Computed values

Q: What does HSE06 give for a (10-11) slab of hexagonal manganese germanide Mn3Ge (No. 194) (6.0 Å film)?
A: The theoretical VBM–CBM gap is 0.00 eV.
As measured, bulk Mn3Ge (phase not stated) has a band gap of 0 eV (a metal, no gap).

Task: estimate the r2SCANh result for Bi4STe2Se3 (Cm).
Answer: theoretical VBM–CBM gap 1.21 eV

Task: estimate the r2SCAN result for the (10-10) surface of La6ZnBi2 (P-62m) (15.0 Å film).
Answer: theoretical VBM–CBM gap 0.00 eV

Task: estimate the HISS+SOC result for the (010) surface of MgCdSe2 (Cm) (8.5 Å film).
Answer: theoretical VBM–CBM gap 3.24 eV

Task: estimate the PBEsol result for the (001) surface of HfPtPd2 (Cmcm) (9.2 Å film).
Answer: theoretical VBM–CBM gap 0.00 eV

Q: What does HSE06 give for a (11-20) slab of trigonal radium cadmium phosphide RaCd2P2 (No. 164) (4.4 Å film)?
A: The theoretical VBM–CBM gap is 1.51 eV.

Task: estimate the HSE06 result for a (101) slab of tetragonal Ba2La4Sb3O2 (No. 139) (9.7 Å film).
Answer: theoretical VBM–CBM gap 0.00 eV

Task: estimate the r2SCAN+rVV10 result for BaSe2O5 (C2/c).
Answer: theoretical VBM–CBM gap 3.55 eV

Task: estimate the vdW-DF result for monoclinic Pt5Ni4 intermetallic (No. 12).
Answer: theoretical VBM–CBM gap 0.00 eV

Q: What does PBEsol give for Sc6Sb3AsSe2 (C2/m)?
A: The theoretical VBM–CBM gap is 0.00 eV.

Q: What does HSE06 give for a (110) slab of cubic IrCoCuAl intermetallic (No. 216) (6.2 Å film)?
A: The theoretical VBM–CBM gap is 0.00 eV.

Q: What does N12-SX give for tetragonal nickel tantalum oxide NiTaO4 (No. 109)?
A: The theoretical VBM–CBM gap is 2.67 eV.